{"compound": "TiTaB4", "space_group": "P6/mmm", "method": "r²SCAN", "net magnetic moment [μB/atom]": 0.00}
{"compound": "UReO6", "space_group": "P4/mmm", "method": "r2SCAN+rVV10", "net magnetic moment [μB/atom]": 0.07}
{"compound": "BaZnSbTe4", "space_group": "C2, No. 5", "method": "r²SCAN", "density [g/cm³]": 5.33, "energy above competing phases [meV/atom]": 61, "cohesive energy [eV/atom]": 2.93}
{"compound": "V2IrB", "space_group": "Cmcm, No. 63", "method": "GGA-PBEsol", "density [g/cm³]": 11.22, "energy above competing phases [meV/atom]": 209, "states at Fermi level [per eV per atom]": 0.43}